tetragonal tantalum tungsten titanium carbide Ta2WTiC4 (I-4m2) | PBEsol | average DOS within approximately ±0.2 eV of the Fermi level: 0.347 states/eV per atom | modulus of rigidity (Hill average): 232.2 GPa | VRH Young's modulus: 567.4 GPa | elastic stiffness coefficient c11: 766.0 GPa | elastic stiffness coefficient c12: 124.4 GPa | elastic stiffness coefficient c13: 126.0 GPa
rhombohedral BaPd2Au intermetallic (R-3m), (10-10) facet, film 4.0 angstroms in thickness | optB88-vdW | average DOS within approximately ±0.2 eV of the Fermi level: 0.538 states/eV per atom
half-Heusler ErAuSn | PBEsol+U | average DOS within approximately ±0.2 eV of the Fermi level: 0.640 states/eV per atom | average electron speed at the Fermi level: 0.438 10⁵ m/s | spin polarization near E_F: -89.99 % | maximum atom-resolved spin moment: 3.001 μB
Nb2Ti3C5 (C2/m), (100) surface, 4.4 Å film | HISS | average DOS within approximately ±0.2 eV of the Fermi level: 0.323 states/eV per atom
tetragonal YZr4Ru5 intermetallic (P4/mmm), (110) facet, film 6.9 angstroms in thickness | r2SCAN | average DOS within approximately ±0.2 eV of the Fermi level: 0.949 states/eV per atom
Mg3Pt7 intermetallic, (100) film, ≈14-Å-thick layer, film plane {110} in the underlying cubic frame, outermost Mg exchanged for Zn | r2SCAN | average DOS within approximately ±0.2 eV of the Fermi level: 0.613 states/eV per atom
Mg2Au3Bi (P4/mmm), (110) surface, 9.4 Å film | LDA (remark: doubtful) | average DOS within approximately ±0.2 eV of the Fermi level: 0.293 states/eV per atom
tetragonal USiS (P4/nmm) | PBEsol | average DOS within approximately ±0.2 eV of the Fermi level: 1.504 states/eV per atom | spin polarization near E_F: 63.65 % | maximum atom-resolved spin moment: 1.367 μB
triclinic LaNiCu2 intermetallic (P-1) | r2SCAN | average DOS within approximately ±0.2 eV of the Fermi level: 0.528 states/eV per atom
RuCo2Al (Fm-3m) | TASK | average DOS within approximately ±0.2 eV of the Fermi level: 0.239 states/eV per atom | average electron speed at the Fermi level: 8.092 10⁵ m/s | spin polarization near E_F: 31.78 % | maximum atom-resolved spin moment: 1.719 μB
tetragonal TiGaAl intermetallic (I41/amd), (001) facet, film 18.0 angstroms in thickness | LDA | average DOS within approximately ±0.2 eV of the Fermi level: 0.442 states/eV per atom
tetragonal yttrium palladium germanide YPd2Ge2(100) slab (I4/mmm), film 4.2 angstroms in thickness | optB88-vdW (remark: doubtful) | average DOS within approximately ±0.2 eV of the Fermi level: 0.633 states/eV per atom
NaCl-type ScSe(110) slab, film 21.0 angstroms in thickness | BEEF-vdW | average DOS within approximately ±0.2 eV of the Fermi level: 0.700 states/eV per atom
tetragonal Hf3Zn2 intermetallic (P4/mmm) | PBEsol | average DOS within approximately ±0.2 eV of the Fermi level: 0.592 states/eV per atom
rhombohedral RuPtAl4 intermetallic (R-3m), (11-20) facet, film 4.1 angstroms in thickness | PBEsol | average DOS within approximately ±0.2 eV of the Fermi level: 0.630 states/eV per atom
tetragonal Hf2Ru intermetallic (P4/mmm) | LDA | average DOS within approximately ±0.2 eV of the Fermi level: 0.725 states/eV per atom
monoclinic Au3Ag8 intermetallic (C2/m), (100) facet, film 8.7 angstroms in thickness | HISS (remark: doubtful) | average DOS within approximately ±0.2 eV of the Fermi level: 0.223 states/eV per atom
tetragonal Pu2Rh2In intermetallic (P4/mbm) | HSE06 | average DOS within approximately ±0.2 eV of the Fermi level: 0.343 states/eV per atom | spin polarization near E_F: -7.20 % | maximum atom-resolved spin moment: 4.681 μB
tetragonal Ca2Mg3La intermetallic (P4/mmm) | r2SCAN+SOC | average DOS within approximately ±0.2 eV of the Fermi level: 0.945 states/eV per atom
hexagonal iron cobalt silicide FeCoSi(10-10) slab (P-62m), film 5.1 angstroms in thickness | r2SCAN | average DOS within approximately ±0.2 eV of the Fermi level: 0.808 states/eV per atom | spin polarization near E_F: -50.80 % | maximum atom-resolved spin moment: 2.882 μB
tetragonal Zr8Au intermetallic (I4/mmm) | r2SCAN+SOC | average DOS within approximately ±0.2 eV of the Fermi level: 1.239 states/eV per atom
calcium cobalt arsenide CaCo4As2, (100) film, ≈14-Å-thick layer, indices in the ordered crystal's lattice basis | HSE06 | average DOS within approximately ±0.2 eV of the Fermi level: 0.187 states/eV per atom | spin polarization near E_F: 42.50 % | maximum atom-resolved spin moment: 1.958 μB
tetragonal PdNiCu intermetallic (I4mm), (110) facet, film 3.7 angstroms in thickness | PBEsol | average DOS within approximately ±0.2 eV of the Fermi level: 1.554 states/eV per atom | spin polarization near E_F: -69.75 % | maximum atom-resolved spin moment: 0.746 μB
Pd5S2 (C2/c), (001) surface, 8.0 Å film | PBEsol | average DOS within approximately ±0.2 eV of the Fermi level: 0.500 states/eV per atom